Relaxed structures from a DFT study of the reaction O-SiMe3* + Ti(OiPr)4 → O-Ti(OiPr)3* + SiMe3(OiPr) (inhibitor's displacement; following O-H* + SiMe3(NMe2) → O-SiMe3* + HNMe2; the grafted Si is bonded to one O of the surface) on α-cristobalite SiO2(101) with 4.9 single silanols per nm²

They can include metastable forms and reference structures, such as a clean host or a free molecule. Learned potentials proposed many of the starting structures, and made any amorphous part.

A slab (C9H36O67Si32Ti), relaxed in r2SCAN+rVV10 with the first 40 atoms held:
145
Lattice="12.8567 0 0 -2.0524 12.6918 0 0 0 30" pbc="T T F"
H 7.08 2.814 6
H 3.353 5.987 6
H -0.375 9.16 6
H 8.755 12.333 6
H 1.73 0.184 6.474
H 10.859 3.357 6.474
H 7.132 6.53 6.474
H 3.405 9.703 6.474
O 5.86 1.102 7.332
O 2.133 4.275 7.332
O 11.262 7.448 7.332
O 7.535 10.621 7.332
Si 6.589 2.542 7.355
Si 2.862 5.715 7.355
Si -0.866 8.888 7.355
Si 8.264 12.061 7.355
Si 2.254 0.294 7.843
O 9.266 0.518 7.774
Si 11.383 3.467 7.843
O 5.539 3.691 7.774
Si 7.656 6.64 7.843
O 1.812 6.864 7.774
Si 3.929 9.813 7.843
O 10.942 10.037 7.774
O 0 2.816 7.898
O 9.129 5.989 7.898
O 5.402 9.162 7.898
O 1.675 12.335 7.898
Si 5.232 0.017 8.345
O 2.383 1.84 8.29
Si 1.505 3.19 8.345
O 11.512 5.013 8.29
Si 10.634 6.363 8.345
O 7.785 8.186 8.29
Si 6.907 9.536 8.345
O 4.058 11.358 8.29
O 7.806 2.577 8.414
O 4.078 5.75 8.414
O 0.351 8.923 8.414
O 9.48 12.096 8.414
Si 5.379 4.891 8.849
Si 10.775 11.238 8.847
Si 9.109 1.72 8.852
O 10.408 2.678 8.863
O 6.678 5.85 8.863
Si 1.651 8.064 8.852
O 2.952 9.021 8.864
O -0.774 12.188 8.867
O 5.241 0.655 9.826
O 1.536 3.832 9.823
O 10.676 7.013 9.819
O 6.894 10.172 9.834
O 5.205 4.286 10.337
O 1.467 7.475 10.345
O 10.528 10.664 10.335
O 8.954 1.148 10.355
O 0.153 2.122 11.25
O 9.218 5.339 11.209
Si 4.617 0.422 11.294
Si 0.891 3.563 11.271
Si 10.008 6.75 11.257
O 5.487 8.546 11.329
Si 6.284 9.955 11.314
O 1.807 11.68 11.299
O 3.587 1.617 11.646
O -0.159 4.741 11.616
O 8.989 7.949 11.604
O 5.301 11.166 11.718
Si 11.085 10.825 11.844
Si 9.458 1.374 11.88
Si 5.707 4.515 11.859
Si 1.957 7.662 11.878
O -0.301 10.173 11.939
O 10.924 0.748 12.133
O 7.176 3.896 12.111
O 3.427 7.041 12.109
O 9.589 2.945 12.239
O 5.831 6.086 12.191
Si 8.717 4.297 12.35
O 2.069 9.223 12.274
Si 1.209 10.588 12.337
O -1.622 12.377 12.267
O 5.806 0.49 12.382
Si 12.48 1.081 12.381
O 2.052 3.614 12.394
O 11.166 6.751 12.387
Si 4.966 7.436 12.392
O 7.49 9.958 12.394
Si -0.374 5.883 12.745
O 8.404 0.637 12.849
Si 3.379 2.767 12.775
O 4.662 3.754 12.831
O 0.905 6.868 12.821
Si 8.786 9.069 12.756
O 10.08 10.041 12.842
Si 5.07 12.338 12.815
O 8.925 4.993 13.814
O 1.274 11.21 13.818
O -0.137 1.741 13.854
O 5.118 7.979 13.911
H 0.774 1.716 14.184
O 3.046 2.13 14.225
H 9.829 4.956 14.157
O -0.724 5.189 14.178
H 5.995 8.253 14.202
O 8.467 8.35 14.181
H 8.714 7.421 14.267
O 4.816 11.716 14.286
H -0.313 4.339 14.367
H 3.713 1.562 14.664
H 4.137 12.191 14.797
H 3.383 9.41 15.021
H -1.871 12.067 15.125
H 5.665 2.836 15.163
H 1.302 8.052 15.241
H -1.034 9.748 15.25
H 7.031 1.726 15.376
O 4.701 0.405 15.604
H 2.748 7.088 15.555
Ti 1.456 11.664 15.56
C 6.219 2.244 15.892
C 2.139 7.915 15.926
C 2.98 9.172 16.01
H 10.223 9.844 15.981
C -1.597 10.168 16.088
C -1.512 11.683 16.088
O -0.146 12.093 16.216
O 2.132 10.262 16.423
C 5.318 1.247 16.6
H 6.662 2.928 16.618
H 4.769 8.224 16.708
H 1.745 7.651 16.91
C 4.125 9.057 16.994
H -1.192 9.765 17.019
H 4.723 9.969 16.998
H 4.508 1.783 17.111
H 9.486 12.093 17.087
H 4.836 12.552 17.092
H 12.721 0.714 17.187
C 10.546 12.323 17.205
C 6.075 0.39 17.595
H 3.743 8.878 18.001
H 3.369 12.344 18.063
H 10.881 11.948 18.175
H 6.507 1.016 18.377

A slab (C9H36O67Si32Ti), relaxed in r2SCAN+rVV10 with the first 40 atoms held:
145
Lattice="12.8567 0 0 -2.0524 12.6918 0 0 0 30" pbc="T T F"
H 7.08 2.814 6
H 3.353 5.987 6
H -0.375 9.16 6
H 8.755 12.333 6
H 1.73 0.184 6.474
H 10.859 3.357 6.474
H 7.132 6.53 6.474
H 3.405 9.703 6.474
O 5.86 1.102 7.332
O 2.133 4.275 7.332
O 11.262 7.448 7.332
O 7.535 10.621 7.332
Si 6.589 2.542 7.355
Si 2.862 5.715 7.355
Si -0.866 8.888 7.355
Si 8.264 12.061 7.355
Si 2.254 0.294 7.843
O 9.266 0.518 7.774
Si 11.383 3.467 7.843
O 5.539 3.691 7.774
Si 7.656 6.64 7.843
O 1.812 6.864 7.774
Si 3.929 9.813 7.843
O 10.942 10.037 7.774
O 0 2.816 7.898
O 9.129 5.989 7.898
O 5.402 9.162 7.898
O 1.675 12.335 7.898
Si 5.232 0.017 8.345
O 2.383 1.84 8.29
Si 1.505 3.19 8.345
O 11.512 5.013 8.29
Si 10.634 6.363 8.345
O 7.785 8.186 8.29
Si 6.907 9.536 8.345
O 4.058 11.358 8.29
O 7.806 2.577 8.414
O 4.078 5.75 8.414
O 0.351 8.923 8.414
O 9.48 12.096 8.414
Si 9.11 1.721 8.85
Si 10.774 11.238 8.846
O 10.408 2.681 8.862
Si 5.377 4.89 8.853
O 6.679 5.847 8.864
Si 1.651 8.064 8.854
O 2.952 9.02 8.864
O -0.774 12.187 8.867
O 5.248 0.628 9.847
O 1.527 3.848 9.813
O 10.675 7.009 9.821
O 6.916 10.171 9.829
O 5.191 4.294 10.344
O 10.513 10.664 10.332
O 8.956 1.153 10.351
O 1.465 7.486 10.353
O 0.136 2.13 11.224
O 9.199 5.343 11.206
Si 4.609 0.378 11.312
Si 0.878 3.57 11.256
Si 9.997 6.751 11.254
O 5.471 8.523 11.266
Si 6.265 9.936 11.285
O 1.745 11.665 11.265
O -0.171 4.748 11.608
O 8.98 7.954 11.592
O 3.606 1.593 11.677
O 5.273 11.15 11.652
Si 11.045 10.835 11.846
Si 9.437 1.382 11.88
Si 5.678 4.512 11.874
Si 1.933 7.679 11.892
O -0.351 10.165 11.967
O 7.153 3.906 12.121
O 3.407 7.076 12.146
O 10.906 0.768 12.15
O 9.56 2.952 12.247
O 5.794 6.083 12.217
O 2.026 9.238 12.299
Si 1.159 10.601 12.338
O -1.65 12.39 12.255
Si 12.466 1.103 12.371
O 2.053 3.621 12.359
Si 8.695 4.307 12.351
O 11.148 6.749 12.392
Si 4.958 7.454 12.376
O 7.442 9.929 12.396
O 5.758 0.352 12.451
Si -0.389 5.881 12.745
Si 8.755 9.064 12.749
O 8.366 0.639 12.819
Si 3.354 2.754 12.783
O 4.642 3.738 12.847
O 0.885 6.874 12.83
O 10.025 10.064 12.841
Si 5.09 12.273 12.815
O -0.122 1.788 13.827
O 8.909 5.016 13.81
O 1.221 11.269 13.802
O 5.168 8.069 13.865
H 0.806 1.805 14.114
H 6.077 8.27 14.122
O 2.928 2.15 14.221
H 9.814 4.976 14.15
O -0.734 5.171 14.173
H 8.677 7.385 14.222
O 8.446 8.321 14.167
H -0.367 4.292 14.321
O 5.09 11.659 14.3
H 4.438 11.029 14.649
H 3.487 1.509 14.72
H 2.727 7.887 14.843
H -0.935 9.367 14.847
H -1.433 11.885 14.911
H 5.679 2.598 15.005
H 6.839 1.314 15.405
Ti 1.774 11.406 15.528
O 4.299 0.467 15.771
C 6.13 2.031 15.821
O 3.182 10.309 15.785
C 2.625 7.967 15.923
H 10.543 9.087 15.91
C -1.246 9.31 15.893
H 10.059 11.627 16.002
C -1.719 11.789 15.961
H 1.579 8.161 16.171
H 4.547 8.87 16.196
H 2.915 7.01 16.363
H -0.712 8.492 16.377
H 0.565 0.033 16.473
H 6.675 2.732 16.457
C 3.506 9.079 16.456
C 5.076 1.306 16.638
C -0.976 10.628 16.595
O 0.427 10.906 16.573
H 4.374 2.034 17.065
H 4.342 12.449 17.331
H -1.249 10.546 17.654
C 5.685 0.474 17.751
C 3.371 9.272 17.954
H 2.337 9.515 18.212
H 4.019 10.076 18.302
H 2.86 12.622 18.301
H 6.218 1.115 18.455
H 3.65 8.354 18.475

A molecule (C6H16OSi), relaxed in r2SCAN+rVV10:
24
C6H16OSi
Si -0.676 0.826 -0.484
C 0.721 1.936 -1.042
H 1.592 1.362 -1.366
H 0.413 2.561 -1.884
H 1.041 2.598 -0.235
C -2.1 1.828 0.164
H -1.789 2.442 1.012
H -2.911 1.18 0.502
H -2.5 2.494 -0.604
C -1.211 -0.255 -1.911
H -1.53 0.349 -2.765
H -2.048 -0.896 -1.626
H -0.4 -0.901 -2.256
C 1.923 -0.705 1.742
C 0.886 -1.046 0.688
C 0.329 -2.448 0.854
O -0.187 -0.109 0.787
H 2.302 0.306 1.593
H 1.47 -0.759 2.734
H 2.762 -1.402 1.703
H 1.356 -0.969 -0.305
H -0.155 -2.538 1.828
H -0.412 -2.661 0.083
H 1.124 -3.194 0.789

A slab (C15H52O68Si33Ti), relaxed in r2SCAN+rVV10 with the first 40 atoms held:
169
Lattice="12.8567 0 0 -2.0524 12.6918 0 0 0 27.5" pbc="T T F"
H 7.08 2.814 6
H 3.353 5.987 6
H -0.375 9.16 6
H 8.755 12.333 6
H 1.73 0.184 6.474
H 10.859 3.357 6.474
H 7.132 6.53 6.474
H 3.405 9.703 6.474
O 5.86 1.102 7.332
O 2.133 4.275 7.332
O 11.262 7.448 7.332
O 7.535 10.621 7.332
Si 6.589 2.542 7.355
Si 2.862 5.715 7.355
Si -0.866 8.888 7.355
Si 8.264 12.061 7.355
Si 2.254 0.294 7.843
O 9.266 0.518 7.774
Si 11.383 3.467 7.843
O 5.539 3.691 7.774
Si 7.656 6.64 7.843
O 1.812 6.864 7.774
Si 3.929 9.813 7.843
O 10.942 10.037 7.774
O 0 2.816 7.898
O 9.129 5.989 7.898
O 5.402 9.162 7.898
O 1.675 12.335 7.898
Si 5.232 0.017 8.345
O 2.383 1.84 8.29
Si 1.505 3.19 8.345
O 11.512 5.013 8.29
Si 10.634 6.363 8.345
O 7.785 8.186 8.29
Si 6.907 9.536 8.345
O 4.058 11.358 8.29
O 7.806 2.577 8.414
O 4.078 5.75 8.414
O 0.351 8.923 8.414
O 9.48 12.096 8.414
Si 9.109 1.72 8.847
Si 10.775 11.236 8.846
O 10.406 2.68 8.864
Si 5.379 4.892 8.858
O 6.681 5.848 8.863
Si 1.651 8.067 8.851
O 2.954 9.021 8.864
O -0.776 12.189 8.866
O 5.241 0.645 9.836
O 1.5 3.84 9.818
O 10.664 7.012 9.82
O 6.938 10.173 9.826
O 8.95 1.125 10.34
O 10.532 10.632 10.322
O 5.207 4.334 10.368
O 1.469 7.497 10.351
O 9.219 5.348 11.241
Si 4.605 0.417 11.306
O 0.109 2.179 11.3
Si 0.874 3.607 11.283
Si 10 6.765 11.261
O 5.503 8.511 11.256
Si 6.282 9.931 11.274
O 1.734 11.711 11.277
O -0.144 4.812 11.637
O 8.974 7.963 11.601
O 5.264 11.133 11.613
O 3.615 1.642 11.665
Si 11.071 10.831 11.832
Si 9.441 1.347 11.865
Si 5.696 4.538 11.902
Si 1.955 7.723 11.879
O -0.325 10.165 11.984
O 10.905 0.732 12.148
O 7.171 3.928 12.14
O 3.421 7.094 12.124
O 9.561 2.919 12.219
O -1.628 12.395 12.185
O 5.807 6.104 12.291
O 2.077 9.285 12.262
O 5.786 0.397 12.41
Si 12.468 1.084 12.392
O 2.081 3.664 12.351
Si 8.722 4.289 12.365
O 11.153 6.788 12.391
Si 4.962 7.475 12.384
O 7.445 9.949 12.401
Si 1.182 10.633 12.351
O 8.373 0.601 12.819
Si 3.374 2.789 12.786
Si -0.367 5.956 12.766
O 0.902 6.955 12.837
Si 8.764 9.085 12.751
O 10.04 10.077 12.834
Si 5.075 12.261 12.767
O 4.667 3.758 12.872
O 8.973 4.929 13.849
O 1.285 11.291 13.805
O -0.014 1.625 13.868
O 5.131 8.167 13.855
H 9.884 4.857 14.172
O -0.705 5.316 14.212
H 6.037 8.22 14.188
O 8.451 8.36 14.18
H 4.747 10.625 14.24
O 4.978 11.56 14.227
O 3.072 2.171 14.254
H 8.77 7.457 14.287
H 2.138 1.939 14.374
H 12.175 1.966 14.511
H 2.462 5.094 14.475
H 9.496 2 14.616
H -0.008 4.907 14.77
H 8.832 12.636 15.016
H 0.843 8.583 15.229
H -1.423 10.633 15.209
Si 1.018 11.043 15.42
H -1.087 12.349 15.439
C 2.54 5.473 15.494
H 2.514 9.067 15.517
H 7.154 12.429 15.527
C 9.886 1.773 15.612
H 1.973 6.405 15.564
C 10.131 0.28 15.731
O 11.14 2.475 15.718
H 3.59 5.698 15.69
H 10.496 6.319 15.802
C 1.476 9.273 15.794
C -0.792 11.343 15.753
H 3.899 0.575 16.063
O 0.674 4.108 16.149
H 3.144 12.076 16.108
C 2.09 12.241 16.346
H 2.618 3.541 16.414
H 7.95 1.765 16.537
H 8.729 3.355 16.518
C 2.025 4.459 16.497
C 8.903 2.286 16.644
H 10.471 0.03 16.739
H -1.019 11.241 16.818
Ti 11.952 3.601 16.916
C 10.484 6.3 16.9
H 1.359 9.041 16.856
H 8.396 5.763 16.996
H -0.396 7.143 17.015
H 8.709 7.504 17.076
H 11.16 8.34 17.061
O 10.922 5.011 17.317
C 9.068 6.523 17.396
C 11.461 7.347 17.401
H 1.962 12.137 17.426
H 12.545 0.756 17.602
H 9.281 2.108 17.656
C 2.07 4.983 17.92
H 1.92 1.719 18.023
H 1.491 5.906 18.001
H 3.101 5.199 18.207
O 12.287 2.637 18.399
C -0.132 1.285 18.549
H 9.038 6.477 18.486
H 11.496 7.341 18.493
H 1.662 4.252 18.62
C 1.358 1.267 18.841
H 1.707 0.24 18.965
H 10.842 0.675 19.406
C 11.905 0.635 19.647
H 1.57 1.819 19.76
H 10.14 12.28 19.769
H 12.065 1.155 20.592

A slab (C15H52O68Si33Ti), relaxed in r2SCAN+rVV10 with the first 40 atoms held:
169
Lattice="12.8567 0 0 -2.0524 12.6918 0 0 0 27.5" pbc="T T F"
H 7.08 2.814 6
H 3.353 5.987 6
H -0.375 9.16 6
H 8.755 12.333 6
H 1.73 0.184 6.474
H 10.859 3.357 6.474
H 7.132 6.53 6.474
H 3.405 9.703 6.474
O 5.86 1.102 7.332
O 2.133 4.275 7.332
O 11.262 7.448 7.332
O 7.535 10.621 7.332
Si 6.589 2.542 7.355
Si 2.862 5.715 7.355
Si -0.866 8.888 7.355
Si 8.264 12.061 7.355
Si 2.254 0.294 7.843
O 9.266 0.518 7.774
Si 11.383 3.467 7.843
O 5.539 3.691 7.774
Si 7.656 6.64 7.843
O 1.812 6.864 7.774
Si 3.929 9.813 7.843
O 10.942 10.037 7.774
O 0 2.816 7.898
O 9.129 5.989 7.898
O 5.402 9.162 7.898
O 1.675 12.335 7.898
Si 5.232 0.017 8.345
O 2.383 1.84 8.29
Si 1.505 3.19 8.345
O 11.512 5.013 8.29
Si 10.634 6.363 8.345
O 7.785 8.186 8.29
Si 6.907 9.536 8.345
O 4.058 11.358 8.29
O 7.806 2.577 8.414
O 4.078 5.75 8.414
O 0.351 8.923 8.414
O 9.48 12.096 8.414
Si 9.109 1.72 8.848
Si 10.775 11.236 8.846
O 10.407 2.68 8.864
Si 5.378 4.892 8.857
O 6.68 5.848 8.863
Si 1.651 8.066 8.851
O 2.954 9.02 8.864
O -0.776 12.188 8.866
O 5.238 0.637 9.839
O 1.507 3.846 9.814
O 10.667 7.013 9.819
O 6.935 10.171 9.828
O 8.95 1.135 10.345
O 10.529 10.634 10.323
O 5.208 4.333 10.367
O 1.465 7.494 10.35
O 9.218 5.341 11.227
Si 4.607 0.414 11.312
O 0.131 2.164 11.275
Si 0.88 3.601 11.277
Si 10 6.758 11.257
O 5.49 8.515 11.26
Si 6.278 9.931 11.277
O 1.738 11.706 11.301
O -0.152 4.794 11.63
O 8.972 7.955 11.597
O 5.268 11.139 11.618
O 3.618 1.642 11.664
Si 11.066 10.827 11.834
Si 9.444 1.355 11.87
Si 5.696 4.54 11.9
Si 1.948 7.712 11.879
O -0.33 10.162 11.983
O 10.912 0.743 12.144
O 7.171 3.93 12.141
O 3.415 7.085 12.123
O 9.561 2.924 12.238
O -1.635 12.389 12.197
O 2.082 3.665 12.349
O 5.806 6.107 12.285
O 2.067 9.272 12.272
O 5.793 0.403 12.411
Si 12.477 1.09 12.382
Si 8.72 4.295 12.365
O 11.149 6.772 12.39
Si 4.954 7.474 12.384
O 7.443 9.939 12.402
Si 1.176 10.622 12.364
Si 8.762 9.073 12.75
O 8.382 0.603 12.826
Si 3.375 2.79 12.784
Si -0.372 5.934 12.761
O 0.896 6.936 12.833
O 10.035 10.069 12.833
Si 5.08 12.267 12.771
O 4.667 3.76 12.87
O 0.004 1.679 13.837
O 8.968 4.958 13.84
O 1.269 11.263 13.827
O 5.115 8.159 13.858
H 9.882 4.911 14.159
O -0.717 5.289 14.203
H 6.02 8.224 14.191
O 8.456 8.343 14.177
O 4.986 11.571 14.234
O 3.075 2.171 14.251
H 8.739 7.424 14.261
H 4.699 10.652 14.255
H 2.134 1.984 14.389
H 12.211 1.899 14.545
H 9.554 1.951 14.711
H -0.032 4.886 14.781
H 2.803 4.912 14.823
H 8.873 12.55 14.811
H -1.513 10.682 15.146
H 1.797 6.326 15.191
H 0.659 8.57 15.269
Si 0.93 11.026 15.431
H 7.232 12.282 15.401
H -1.142 12.389 15.39
C 10.22 0.113 15.604
C 2.476 5.587 15.616
H 2.347 8.993 15.561
C 9.968 1.608 15.665
C -0.88 11.375 15.708
O 11.225 2.293 15.832
H 10.594 6.387 15.784
C 1.317 9.244 15.827
H 3.352 6.116 15.997
H 3.864 0.534 16.077
O 0.649 4.134 16.202
H 3.062 11.992 16.206
C 2.004 12.197 16.389
H 8.048 1.499 16.619
H 3.093 3.08 16.598
H 8.364 5.642 16.568
H 8.576 12.45 16.553
C 1.814 4.802 16.732
C 9.01 1.989 16.777
H 8.849 3.068 16.803
H -1.138 11.277 16.766
C 10.414 6.252 16.859
H 8.576 7.372 16.883
H 1.185 9.031 16.892
Ti 11.941 3.549 16.954
C 8.929 6.373 17.148
O 10.847 4.943 17.206
H 10.958 8.284 17.325
C 2.743 3.782 17.357
H -0.55 7.14 17.38
H 1.464 5.501 17.505
H 1.82 12.119 17.464
C 11.248 7.271 17.613
H 9.403 1.668 17.747
H 3.611 4.285 17.788
H 1.303 0.922 18.077
H 2.235 3.233 18.15
H 8.738 6.204 18.209
H 11.701 0.772 18.389
O 12.27 2.734 18.523
H 11.107 7.156 18.69
C 0.867 0.9 19.077
C 12.296 1.414 19.054
H -1.159 12.562 19.44
H 1.48 1.515 19.739
C 11.66 1.433 20.431
H 10.641 1.817 20.378
H 11.632 0.427 20.853
H 12.236 2.075 21.1

A slab (C15H52O68Si33Ti), relaxed in r2SCAN+rVV10 with the first 40 atoms held:
169
Lattice="12.8567 0 0 -2.0524 12.6918 0 0 0 27.5" pbc="T T F"
H 7.08 2.814 6
H 3.353 5.987 6
H -0.375 9.16 6
H 8.755 12.333 6
H 1.73 0.184 6.474
H 10.859 3.357 6.474
H 7.132 6.53 6.474
H 3.405 9.703 6.474
O 5.86 1.102 7.332
O 2.133 4.275 7.332
O 11.262 7.448 7.332
O 7.535 10.621 7.332
Si 6.589 2.542 7.355
Si 2.862 5.715 7.355
Si -0.866 8.888 7.355
Si 8.264 12.061 7.355
Si 2.254 0.294 7.843
O 9.266 0.518 7.774
Si 11.383 3.467 7.843
O 5.539 3.691 7.774
Si 7.656 6.64 7.843
O 1.812 6.864 7.774
Si 3.929 9.813 7.843
O 10.942 10.037 7.774
O 0 2.816 7.898
O 9.129 5.989 7.898
O 5.402 9.162 7.898
O 1.675 12.335 7.898
Si 5.232 0.017 8.345
O 2.383 1.84 8.29
Si 1.505 3.19 8.345
O 11.512 5.013 8.29
Si 10.634 6.363 8.345
O 7.785 8.186 8.29
Si 6.907 9.536 8.345
O 4.058 11.358 8.29
O 7.806 2.577 8.414
O 4.078 5.75 8.414
O 0.351 8.923 8.414
O 9.48 12.096 8.414
Si 9.104 1.723 8.848
Si 5.377 4.894 8.849
O 10.411 2.671 8.866
O 6.682 5.845 8.865
Si 1.652 8.067 8.852
O 2.955 9.022 8.864
Si 10.774 11.236 8.851
O -0.774 12.186 8.867
O 5.295 0.618 9.839
O 10.674 6.996 9.822
O 6.955 10.185 9.819
O 1.508 3.789 9.854
O 8.879 1.176 10.349
O 5.16 4.334 10.346
O 10.532 10.65 10.338
O 1.477 7.507 10.357
O 5.57 8.445 11.2
Si 4.641 0.353 11.285
O 0.172 2.089 11.334
Si 0.93 3.521 11.344
O 9.33 5.255 11.261
Si 10.064 6.698 11.279
Si 6.312 9.882 11.26
O 1.758 11.655 11.251
O 3.651 1.583 11.606
O 8.99 7.858 11.625
O 5.257 11.044 11.626
O -0.087 4.706 11.759
Si 9.404 1.316 11.869
Si 5.721 4.505 11.854
Si 1.985 7.7 11.883
Si 11.058 10.797 11.859
O 10.869 0.656 12
O 7.195 3.867 11.966
O -0.324 10.154 11.985
O 3.468 7.096 12.086
O 5.847 6.06 12.285
Si 5.015 7.44 12.348
O 2.075 9.259 12.311
Si 1.185 10.608 12.345
O -1.682 12.341 12.308
O 5.784 0.314 12.428
Si 12.395 1.038 12.393
O 9.532 2.85 12.371
O 2.131 3.534 12.433
Si 8.713 4.245 12.372
O 11.249 6.771 12.366
O 7.478 9.894 12.382
O 8.372 0.509 12.815
Si 3.47 2.691 12.773
O 4.713 3.724 12.842
Si -0.312 5.91 12.826
O 0.979 6.89 12.843
Si 8.773 8.997 12.75
O 10.055 9.979 12.841
Si 5.074 12.172 12.775
O 8.779 5.008 13.801
O 5.201 8.163 13.804
O 1.268 11.325 13.791
O 12.524 1.685 13.861
H 3.352 0.973 14.148
H 6.109 8.178 14.14
O 3.358 1.935 14.206
H 8.64 7.328 14.21
O 8.426 8.271 14.172
H 4.827 10.51 14.222
O 4.965 11.465 14.234
O -0.664 5.425 14.312
H 11.804 1.597 14.517
H 8.704 12.092 14.506
H 9.245 4.635 14.576
H -0.245 4.713 14.826
H 0.503 8.525 15.023
H 8.88 0.91 15.082
H -1.54 10.802 15.142
H 2.031 4.849 15.186
H 2.202 8.818 15.393
Si 0.925 10.946 15.379
H -1.03 12.47 15.404
H 1.424 2.466 15.467
H 7.488 11.245 15.458
C 8.235 12.041 15.49
H 10.204 6.476 15.561
C 1.181 9.121 15.64
C -0.843 11.433 15.701
C 9.619 0.662 15.848
O 10.6 1.712 15.814
H 3.249 4.005 16.143
C 2.211 4.342 16.137
H 3.133 11.752 16.131
O -0.072 3.609 16.231
O 9.987 4.571 16.228
H 7.811 6.014 16.185
H 8.999 11.787 16.228
H 3.98 0.337 16.285
C 1.286 3.152 16.305
C 2.097 11.956 16.412
C 9.946 5.977 16.503
Ti 11.094 3.206 16.733
H 0.996 8.854 16.684
H -1.086 11.337 16.763
H 2.065 5.062 16.946
C 8.537 6.346 16.928
H 8.447 7.428 17.04
C 8.935 0.614 17.2
H -0.868 6.087 17.194
H 6.102 12.543 17.186
H 8.469 1.574 17.435
C 10.988 6.357 17.539
H 1.975 11.726 17.474
C 1.51 2.418 17.613
H 0.835 1.563 17.699
H 2.536 2.048 17.661
H 10.968 7.435 17.711
H 8.294 5.871 17.881
H 9.653 0.372 17.987
O 11.019 2.946 18.487
H 1.339 3.085 18.461
H 10.785 5.854 18.489
H 9.059 4.12 19.788
C 10.922 3.037 19.891
H 8.878 2.37 19.983
H 10.962 0.908 20.209
H 12.563 1.669 20.199
H 11.506 3.915 20.201
C 9.468 3.238 20.281
C 11.527 1.791 20.515
H 9.376 3.368 21.361
H 11.499 1.86 21.604

A slab (C3H24O64Si33), relaxed in r2SCAN+rVV10 with the first 40 atoms held:
124
Lattice="12.8567 0 0 -2.0524 12.6918 0 0 0 27.5" pbc="T T F"
H 7.08 2.814 6
H 3.353 5.987 6
H -0.375 9.16 6
H 8.755 12.333 6
H 1.73 0.184 6.474
H 10.859 3.357 6.474
H 7.132 6.53 6.474
H 3.405 9.703 6.474
O 5.86 1.102 7.332
O 2.133 4.275 7.332
O 11.262 7.448 7.332
O 7.535 10.621 7.332
Si 6.589 2.542 7.355
Si 2.862 5.715 7.355
Si -0.866 8.888 7.355
Si 8.264 12.061 7.355
Si 2.254 0.294 7.843
O 9.266 0.518 7.774
Si 11.383 3.467 7.843
O 5.539 3.691 7.774
Si 7.656 6.64 7.843
O 1.812 6.864 7.774
Si 3.929 9.813 7.843
O 10.942 10.037 7.774
O 0 2.816 7.898
O 9.129 5.989 7.898
O 5.402 9.162 7.898
O 1.675 12.335 7.898
Si 5.232 0.017 8.345
O 2.383 1.84 8.29
Si 1.505 3.19 8.345
O 11.512 5.013 8.29
Si 10.634 6.363 8.345
O 7.785 8.186 8.29
Si 6.907 9.536 8.345
O 4.058 11.358 8.29
O 7.806 2.577 8.414
O 4.078 5.75 8.414
O 0.351 8.923 8.414
O 9.48 12.096 8.414
Si 9.104 1.72 8.849
Si 5.381 4.895 8.85
Si 10.774 11.238 8.849
O 10.409 2.671 8.864
O 6.681 5.851 8.862
Si 1.65 8.065 8.853
O 2.952 9.02 8.865
O -0.773 12.187 8.868
O 5.252 0.615 9.847
O 1.542 3.802 9.839
O 10.68 7.013 9.818
O 6.936 10.184 9.821
O 8.886 1.153 10.343
O 10.521 10.672 10.34
O 5.212 4.327 10.351
O 1.456 7.486 10.35
O 9.277 5.296 11.207
O 5.496 8.51 11.225
Si 4.633 0.386 11.32
O 0.136 2.106 11.268
Si 0.906 3.53 11.294
Si 10.03 6.727 11.26
Si 6.285 9.924 11.269
O 1.774 11.674 11.34
O -0.131 4.722 11.636
O 8.985 7.904 11.613
O 5.271 11.123 11.633
O 3.642 1.616 11.658
Si 9.42 1.335 11.859
Si 5.72 4.546 11.874
Si 1.951 7.67 11.881
Si 11.055 10.812 11.857
O 10.888 0.683 12.002
O -0.331 10.165 11.962
O 7.191 3.926 12.106
O 3.433 7.068 12.087
O 9.57 2.894 12.262
O 5.835 6.111 12.256
O 2.043 9.225 12.301
O -1.667 12.359 12.319
O 5.806 0.398 12.434
Si 12.414 1.056 12.36
O 2.063 3.558 12.425
Si 8.743 4.276 12.355
O 11.196 6.749 12.382
Si 4.969 7.47 12.356
O 7.46 9.915 12.38
Si 1.175 10.588 12.381
O 8.392 0.577 12.84
Si 3.421 2.757 12.787
O 4.675 3.777 12.831
Si -0.354 5.87 12.757
O 0.93 6.849 12.834
Si 8.758 9.031 12.754
O 10.047 10.01 12.841
Si 5.091 12.243 12.796
O 12.544 1.76 13.824
O 8.961 4.984 13.81
O 5.128 8.164 13.823
O 1.236 11.205 13.862
H 9.864 4.942 14.157
O -0.718 5.178 14.187
H 6.026 8.202 14.178
O 8.416 8.312 14.173
O 3.185 2.105 14.256
H 8.699 7.396 14.277
H 4.723 10.621 14.277
O 4.962 11.553 14.253
H -0.321 4.319 14.367
H 0.23 1.31 14.479
H 3.894 1.547 14.587
H -0.86 9.023 14.675
H 0.719 8.38 15.137
H -1.535 11.928 15.102
C -0.039 9.124 15.39
Si 0.659 10.848 15.38
H 1.757 0.417 15.613
C -0.677 12.094 15.76
H 2.857 10.27 16.341
H -0.432 8.875 16.379
H 2.564 12 16.467
C 2.091 11.019 16.552
H -1.028 12.008 16.79
H 1.773 10.887 17.588
